DFT results

According to HSE06, B5 O12 Sc3 in Pmna has a calculated least direct gap of 6.10 eV.

At the HSE06 level, Hf2 N4 Th1 in Pnma shows a calculated least direct gap of 1.03 eV and a calculated band gap with spin-orbit coupling of 1.02 eV.

According to HSE06, As2 K3 P1 Zn3 in Cmcm has a calculated least direct gap of 1.35 eV and a calculated band gap with spin-orbit coupling of 1.28 eV.

According to HSE06, Ge2 Li3 S8 Y7 in P$\bar{1}$ has a calculated least direct gap of 0.72 eV and a calculated band gap with spin-orbit coupling of 0.28 eV.

At the HSE06 level, Gd1 O4 Rb2 Y1 in P2/m shows a calculated least direct gap of 4.99 eV and a calculated band gap with spin-orbit coupling of 4.89 eV.

At the HSE06 level, rhombohedral Sb2Te3 in R-3m shows a calculated least direct gap of 0.48 eV and a calculated band gap with spin-orbit coupling of 0.00 eV. In experiments on it, the band gap is 0.3 eV (300 K).

According to HSE06, Ge1 Hf2 O8 Si1 in I$\bar{4}$m2 has a calculated least direct gap of 6.87 eV.

At the HSE06 level, Ce2 Mo3 O12 in P$\bar{4}$2$_1$m shows a calculated least direct gap of 2.70 eV and a calculated band gap with spin-orbit coupling of 2.66 eV.

According to HSE06, Bi1 Ca3 I3 in Pm$\bar{3}$m has a calculated least direct gap of 1.99 eV and a calculated band gap with spin-orbit coupling of 1.47 eV.

At the HSE06 level, Al3 As1 Se3 in Cmc2$_1$ shows a calculated least direct gap of 2.61 eV and a calculated band gap with spin-orbit coupling of 2.55 eV.

According to HSE06, Au1 Cl1 O2 Sr2 in R$\bar{3}$m has a calculated least direct gap of 3.90 eV and a calculated band gap with spin-orbit coupling of 3.73 eV.

According to HSE06, As1 Cu1 Sr2 Te1 in P6$_3$/mmc has a calculated least direct gap of 1.31 eV and a calculated band gap with spin-orbit coupling of 1.01 eV.

According to HSE06, TlF$_3$·H$_2$O in C2/m has a calculated least direct gap of 4.03 eV.

At the HSE06 level, Be2 Nd2 O5 in C2/c (remark: 4f levels left out) shows a calculated least direct gap of 5.66 eV and a calculated band gap with spin-orbit coupling of 5.64 eV.

At the HSE06 level, orthorhombic Bi2Se3 in Pnma shows a calculated least direct gap of 1.40 eV and a calculated band gap with spin-orbit coupling of 0.84 eV. In experiments on Bi2Se3 (phase not stated), the band gap is 0.3 eV (direct). In experiments on Bi2Se3 (tetradymite, R-3m), the band gap is 0.27 eV (298 K).

According to HSE06, orthorhombic perovskite NaPaO$_3$ has a calculated least direct gap of 5.08 eV and a calculated band gap with spin-orbit coupling of 4.47 eV.